DFT results

* isolated neutral P–As diatomic system, lowest electronic state found, head-on collision, by centre-of-mass energy: scalar-relativistic ωB97M-V (remark: not checked against measurements) minimum internuclear distance at a collision energy of 1 eV 1.569 Å, minimum internuclear distance at a collision energy of 3 eV 1.520 Å, minimum internuclear distance at a collision energy of 10 eV 1.402 Å, minimum internuclear distance at a collision energy of 30 eV 1.219 Å, minimum internuclear distance at a collision energy of 100 eV 0.949 Å, minimum internuclear distance at a collision energy of 300 eV 0.712 Å
* O vacancy in amorphous In–Ga–Zn–O with a cation ratio In:Ga:Zn of 1:1:4, 156-atom sample no. 6: DFT (r2SCAN) (remark: a learned potential made the glass; not checked against measurements) mean energy over all O sites relative to the most stable form found, charge +2, each only locally relaxed 1.61 eV, site-to-site standard deviation of the energy across all O sites, charge state +2, local relaxation only 0.63 eV
* bare Ru(0001) surface, I atom (in I3Ti; bonded to Ti, and to 3 Ru of the surface; one of 3 alike) of reacted TiI4 (split into I3Ti (on Ru) and I (on Ru)), coverage 0.99 per nm²: RPBE ΔSCF on r2SCAN+rVV10 geometries (remark: not checked against measurements; other products may be lower) core-level I 3d5/2 binding-energy shift (relative to I bonded to Ti in gaseous titanium tetraiodide, after adding the adsorbate-free surface's work function) -0.88 eV
* bulk MgF2 [P42/mnm], etch reaction MgF2(s) + 2 PMe3(g) → MgF2(PMe3)2(g): rev-vdW-DF2//r2SCAN+rVV10 (remark: only r2SCAN+rVV10 has a lab check's verdict) total reaction energy per atom removed 2.09 eV
* monoclinic ZrO₂(-111), hydroxylated (4.5 bridging OH per nm²), reaction C2H3O2* + H2 → AcOH + H* at a full inhibitor layer of acetic acid (bound by AcOH + OH* → C2H3O2* + H2O; 4.5 per nm²), 1.33 nm² cell, gas at 10 Pa: transition-state theory on rev-vdW-DF2//r2SCAN+rVV10 (remark: r2SCAN+rVV10 missed its lab check on layers' densities and losses; with estimated vibrations) Arrhenius activation energy for product desorption into the gas phase at 250 °C 1.19 eV, log10 of the rate coefficient for desorption of the gaseous product in s⁻¹ at 250 °C 6.2
* isolated neutral B–Bi diatomic system, lowest electronic state found, head-on collision, by centre-of-mass energy: scalar-relativistic Hartree-Fock (remark: not checked against measurements; lacks spin-orbit coupling, which matters here) minimum internuclear distance at a collision energy of 1 eV 1.812 Å, minimum internuclear distance at a collision energy of 3 eV 1.678 Å, minimum internuclear distance at a collision energy of 10 eV 1.439 Å, minimum internuclear distance at a collision energy of 30 eV 1.176 Å, minimum internuclear distance at a collision energy of 100 eV 0.888 Å
* amorphous HfO2 with 6.7 OH per nm², C atom (bonded to 2 H and 2 C; one of 2 alike) of intact adsorbed BuOH, coverage 0.84 per nm²: HSE06 ΔSCF on r2SCAN+rVV10 geometries (remark: not checked against measurements; one small patch, and a learned potential made the glass) core-level C 1s binding-energy shift (relative to C bonded to 2 H and 2 C in gaseous BuOH, 1.52 and 1.52 Å from its heavy neighbours) -0.75 eV
* Mn substituting for Al at the Σ5 (310)[001] symmetric tilt grain boundary in L12 Al3Sc, 0.95 solute atoms per nm²: LDA + Landauer transport (remark: the same calculation in r2SCAN missed its lab check on pure metals' clean boundaries; what a magnetic solute adds depends strongly on the functional; may not be converged) ΔRA relative to the clean boundary 0.080 fΩ m², resistance–area product (RA) 1.85 fΩ m², mean electron reflection probability 51.7 %, specific Landauer conductance (per unit area) 0.2799 ×10¹⁵ S/m²
* decomposition of adsorbed SiFCH₃ to adsorbed CH₃ and adsorbed SiF on Co/Si-terminated CoSi(100): harmonic transition-state theory on optB88-vdW//rev-vdW-DF2 (remark: the same calculation in rev-vdW-DF2 missed its lab check on barriers) log₁₀ of the forward rate constant kf (s⁻¹) at 200 °C 1.2, log₁₀ of the forward rate constant kf (s⁻¹) at 300 °C 3.0, log₁₀ of the forward rate constant kf (s⁻¹) at 400 °C 4.3, log10 of the reverse rate constant in s⁻¹ at 300 °C, per site at unit coverages 8.6
* Al/Ir-terminated IrAl(110) with one outermost Al atom replaced by Si: rev-vdW-DF2 height of Si relative to the top atomic plane of the clean surface -0.09 Å, off-site displacement of Si 0.09 Å, distance between Si and the closest Ir atom 2.54 Å, distance between Si and the closest Al atom 3.06 Å, partial charge on Si from Bader analysis 0.73 e, maximum host-atom displacement 0.08 Å
* ZnTe [F-43m], Ru on Zn's site: r2SCAN+rVV10 with HSE06 band edges (remark: spin-orbit coupling matters here, and is left out; less sure for a partly filled d or f shell; a charge may not be stable) E(2+/+) - E_VBM 0.19 eV, E_CBM - E(2+/+) 2.14 eV
* gas-phase dissociative electron attachment e⁻ + AuCl(CNMe) → AuCl⁻ + CNMe, CNMe: methyl isocyanide: CCSD(T)//ωB97X-D3(BJ) (remark: not checked against measurements) thermochemical threshold Eth(0 K) 0.67 eV
* Mo(110) with one threefold-site O atom per two top-layer Mo atoms (2×1 periodicity), surface Mo atom (bonded to 2 O, H and 10 Mo; 1.1 Å below the adsorbate-free surface's top heavy atom) beside reacted GeH4 (split into GeH3 (on Mo) and H (on Mo)), coverage 0.89 per nm²: r2SCAN+rVV10 (remark: other products may be lower) shortest Mo-O bond distance 2.03 Å, longest Mo–O bond length 2.06 Å, Mo–H bond length 2.08 Å, minimum Mo–Mo bond length 2.64 Å, longest Mo-Mo bond distance 3.17 Å
* tetragonal Ta₂Si [I4/mcm], Cl-on-Si substitution: PBEsol + defect scattering theory (remark: not checked against measurements; spin-orbit coupling would change it) orientationally averaged specific residual resistivity (dilute limit) 20.6 μΩ cm per at.%
* gaseous BOF, name: fluorooxoboron: binary-encounter-Bethe (BEB) theory on Hartree-Fock orbitals with an ωB97M-V threshold (remark: not checked against measurements) peak total electron-impact ionisation cross-section 3.76 Å², electron energy at which the ionization cross section peaks 104 eV
* tetragonal (P42/nmc) HfO2 with Co on 3.12% of the cation sites and compensating vacancies on 1.56% of the O sites, stress-free, one quasi-random Hf31CoO63 cell: r2SCAN+rVV10 effective coordination number of cobalt 4.2, mean bond length around Co 2.044 Å, effective coordination number of hafnium 6.6, mean bond length around Hf 2.132 Å, effective coordination number of oxygen 3.3, mean bond length around O 2.131 Å
* silicon (100) surface in the 2×1 reconstruction with one fluorine atom at each end of every dimer, etch step F2(g) → F (on a further Si and a further Si) + F (on the site's own Si), with the surface's Si-Si parted (the first reaction of F2 near the Si-Si back bond of (*Ge)(*Si)SiF2; once the site has reacted with 1 F2; Ge in place of one of the site's Si neighbours), 1.18 nm² cell: HSE06-D3(BJ)//r2SCAN+rVV10 (remark: its k-points omit Γ, so the gap may be too wide) computed HOMO–LUMO gap of the thin slab before the step, including surface states 1.91 eV, vacuum-aligned HOMO level of the starting slab -7.09 eV, E_LUMO − E_vac of the slab before reaction -5.18 eV, computed energy gap Eg of the thin slab with its surface states after reaction, before product desorption 1.40 eV
* post-reaction complex for the gas-phase silyl transfer Rh(CH₂CHCH₂)₃ + SiH₂Cl₂ → Rh(CH₂CHCH₂)₂(SiHCl₂) + CH₃CHCH₂, singlet: PBE0-D3(BJ)//ωB97X-D3(BJ) (remark: not checked against measurements) H − H(separated reactants) at 298 K -116.2 kJ/mol
* SnCl₄ on hydroxylated α-Al₂O₃(0001) with 15.3 bridging OH per nm², coverage 0.73 per nm², intact: r2SCAN+rVV10 (remark: a bond of the surface opens) closest bonding distance of adsorbate Sn to surface O 2.06 Å, length of the shortest O-H···Cl H-bond, measured from the surface H atom to the acceptor 2.19 Å, maximum adsorption-induced Sn–Cl bond length change 0.130 Å
* the gas-phase reaction Zr(OtBu)4 + H2S → Zr(OtBu)3(SH) + tBuOH: r2SCAN-D4//PBE0-D3(BJ) (remark: not checked against measurements) reaction enthalpy change, ΔH_rxn (298 K) 33.9 kJ/mol
* one Nb atom on a free-standing trigonal-prismatic (1H) NbS₂ monolayer missing one S atom from its upper face: RPBE on rev-vdW-DF2 geometries (remark: the same calculation in r2SCAN+rVV10 missed its lab check) E_bind at the most favourable binding site, free-atom reference, positive when bound 5.89 eV, saddle-point energy for passing through, measured from the free-atom limit -4.35 eV, most favourable site energy, adatom on the perfect sheet taken as zero 0.47 eV, transition-state energy for passing through the sheet, relative to an adatom on the pristine sheet 2.01 eV
* clean Ge(001)-(2×1) surface, neutral In atom on Ge's site, 1.28 nm² cell: RPBE//r2SCAN+rVV10 (remark: r2SCAN+rVV10 missed its lab check; includes a rearrangement of the surface) layer-9-to-layer-3 segregation energy, beneath-dimer-row position, negative values favour segregation -0.32 eV
* clean (100) surface of TiN, tricarbonyl(cycloheptatriene)molybdenum adsorbed on a full inhibitor layer of butanal (bound by butanal → C4H7O* + ½ H2; 5.6 per nm²), less one molecule per cell,, 1.78 nm² cell: r2SCAN+rVV10 shortest carbon–hydrogen distance, from the molecule to an inhibitor 2.58 Å, height of the precursor Mo atom above the topmost heavy atom of the undisturbed layer 1.5 Å, net charge of the adsorbed molecule by Bader charge analysis -0.01 e
* adsorbed Si atom on Si-terminated IrSi(011) (MnP structure), ideal cut, lowest-energy termination: RPBE + transition-state theory with r2SCAN vibrations (remark: the same calculation in r2SCAN missed its lab check on pure metals' adatoms; the perfect crystal would probably distort at 0 K; the crystal distorts easily, so it may depend on the cell; may not be converged with the cell's size) log10 of the surface mass-transport diffusivity δD (cm³/s) at 100 °C along [100], stoichiometric crystal -38.1, log10 of the surface mass-transport diffusivity δD (cm³/s) at 300 °C along [100], stoichiometric crystal -28.2, log10 of the surface mass-transport diffusivity δD (cm³/s) at 400 °C along [100], stoichiometric crystal -25.5
* Hf₀.₅Zr₀.₅O₂, polar orthorhombic Pca21 structure, O sublattice 1.56% vacant with no charge compensation, (111) film at 0% biaxial strain, one quasi-random Hf16Zr16O63 cell, single domain, axis 1 the long one and 3 along the polarization as counted from fluorite: DFT-PBEsol (remark: not checked against measurements) elastic tensor component C11 376 GPa, elastic tensor component C22 379 GPa, elastic tensor component C33 359 GPa, elastic tensor component C23 124 GPa, elastic tensor component C13 115 GPa, elastic tensor component C12 150 GPa
* InGaZnO₄ (amorphous, bare surface), Cl atom (in ClMoO2; bonded to Mo) of reacted MoO2Cl2 (split into ClMoO2 (on Ga and O) and Cl (on Zn)), coverage 0.86 per nm²: r2SCAN on r2SCAN+rVV10 geometries (remark: one small patch, and a learned potential made the glass; other products may be lower) initial-state Bader charge of Cl (no core hole) -0.43 e, final-state Bader charge of Cl, including the core-hole charge 0.14 e, number of electrons gained by the adsorbate on core-hole formation from Bader analysis, which overestimates the charge transfer 0.25
* clean GaN(11-20), reaction InCH3(g) → InCH3* (adsorption of a growth species), 1.14 nm² cell: ωB97M-V//r2SCAN+rVV10 (remark: not checked against measurements; includes a rearrangement of the surface) adsorption energy E(surface + adsorbate) − E(surface) − E(free adsorbate) -2.32 eV
* atomic F on the mixed Si/Ti-terminated Ti₅Si₃(0001) surface: r2SCAN+rVV10//rev-vdW-DF2 (remark: the same calculation in rev-vdW-DF2 missed its lab check on binding energies; run without spin, with rev-vdW-DF2's change with spin added; the program warned about an electronic state) adsorption Gibbs free energy ΔG_ads(T, p) at T = 200 °C and p = 10 Pa, harmonic approximation -5.40 eV, adsorption Gibbs free energy ΔG_ads(T, p) at T = 300 °C and p = 10 Pa, harmonic approximation -5.18 eV, adsorption Gibbs free energy ΔG_ads(T, p) at T = 400 °C and p = 10 Pa, harmonic approximation -4.97 eV
* gaseous Co(SiH3)Cl: ωB97X-D3(BJ) molecular dipole moment 1.16 D
* elementary reaction Ta(NH₂)I₄* + H* → Ta(NH₂)I₃* + HI* on ε-TaN(10-11) with N termination: rev-vdW-DF2 (remark: this method missed its lab check; close to its periodic image, so may depend on the cell's size; the barrier may be far too high, as the path may not begin at the reactant's lowest pose; no saddle, and the path may rise further) Ea along the proposed path (from separately adsorbed reactants) 3.32 eV
* thermal ALD of TiAl on Al-terminated γ-TiAl(110) from Ti(CH3CH(CH3)O)4, then AlH3(N(CH3)3), doses: 10 Pa for 2 s then 100 Pa for 10 s, with 5 s purges: a mean-field microkinetic model on rev-vdW-DF2 (worse than guessing on published processes) (remark: this model missed its lab check; the model has no sink for the precursor's carbon, so any that stays limits growth; saturation is unsure, as dense layers rebuild the surface; no growth of TiAl, with solid TiH2 favoured; that may be false, as this functional puts deposition too far uphill; not yet steady) net growth per cycle (GPC) of Al at 100 °C 0.011 atoms/nm², net growth per cycle (GPC) of Ti at 100 °C 0.00 atoms/nm²
* dissociation of adsorbed CCN into C2* and N* on Si-terminated t-WSi₂(112) (tetragonal): r2SCAN+rVV10//rev-vdW-DF2 (remark: the same calculation in rev-vdW-DF2 missed its lab check; a much lower path may exist) reaction barrier measured from the adsorbed reactant 1.77 eV